Calculated properties

PET-OMat-S (machine-learned potential) run on ZrNi7 in P-6m2 finished: E_f = -0.2 eV per atom